evGW0@PBEsol predicts that Li6SnSi2F18 (P3) has a computed bandgap of 11.67 eV.

DFT-HSE06 predicts that CrAu8Ag2 (P-1) (remark: not the ground state) has a computed bandgap of 0.00 eV.

optB88-vdW predicts that Ba₂ZnNSb (P2₁/m, No. 11) has a computed bandgap of 0.43 eV.

OFR2 gives Sc₆Si₂C (Fm3̄m, No. 225) a computed bandgap of 0.00 eV.

DFT-r2SCAN predicts that a thin film exposing the (010) face of Pd₈AgZn₂ (about 10 Å thick, orientation given in the ordered crystal's axes, with nickel in place of the outermost palladium) has a computed bandgap of 0.00 eV.

DFT-HSE06 predicts that the (101) face of Ta₃B₂ (P4/mbm, No. 127) (4.3 Å slab) has a computed bandgap of 0.00 eV.

PBEsol+SOC gives the (010) face of NbFeP (Pnma, No. 62) (3.6 Å slab) a computed bandgap of 0.00 eV.

DFT-HSE06 predicts that the (112̄0) face of CsCaInBr₆ (P312, No. 149) (3.6 Å slab) has a computed bandgap of 4.03 eV.

HISS+SOC predicts that the (110) face of Ba₃In₂As₄ (C2/m, No. 12) (12.5 Å slab) has a computed bandgap of 1.40 eV.

DFT-PBEsol predicts that PbSn₃Te₂Se₂ (Cmmm, No. 65) has a computed bandgap of 0.00 eV.

vdW-DF-C09 predicts that the (100) face of RhCu₅ (Cmmm, No. 65) (5.5 Å slab) has a computed bandgap of 0.00 eV.

rSCAN predicts that Cs2AgAuBr3Cl3 (Fmm2) has a computed bandgap of 0.67 eV.

HISS predicts that a freestanding sheet of HgPtCl₆ (C2/m, No. 12) (3 layers thick) has a computed bandgap of 3.18 eV.

Experimentally, bulk Ni3Si (Pm-3m) has a band gap of 0 eV (metallic, no gap). HSE03 predicts that the (100) face of Ni₃Si (trinickel silicide) (I4/mmm, No. 139) (5.2 Å slab) has a computed bandgap of 0.00 eV.

HSE03 gives ordered SnS₁.₅Te₀.₅ (C2/m, No. 12) a computed bandgap of 0.99 eV.

DFT-HSE06 gives the (001) surface of Mg2Pd4Sn3 (C2/m) (9.1 Å film) a computed bandgap of 0.00 eV.

MS1 gives a freestanding sheet of ZrPtSSe₃ (Pm, No. 6) (3 layers thick) a computed bandgap of 0.55 eV.

DFT-HSE06 predicts that the (100) surface of Na3GaI4 (I4/mmm) (16.0 Å film) has a computed bandgap of 3.06 eV.

DFT-HSE06 gives InSn₃ (I4/mmm, No. 139) a computed bandgap of 0.00 eV.

DFT-HSE06 predicts that the (100) face of Cs₂ReFBr₅ (I4mm, No. 107) (11.2 Å slab) (remark: not the ground state) has a computed bandgap of 2.56 eV.

DFT-PBEsol predicts that a thin film exposing the (100) face of CaSn₄Se₆ (about 9 Å thick, orientation given in the ordered crystal's axes, with tellurium in place of the outermost selenium) has a computed bandgap of 0.00 eV.

DFT-HSE06 predicts that Ga5BN6 (P-62m) has a computed bandgap of 3.09 eV.

PBEsol+DMFT gives MnAgCuAl (F-43m) a computed bandgap of 0.00 eV.

HSEsol+SOC predicts that the (100) face of HfTi₂O (Cmmm, No. 65) (11.4 Å slab) has a computed bandgap of 0.00 eV.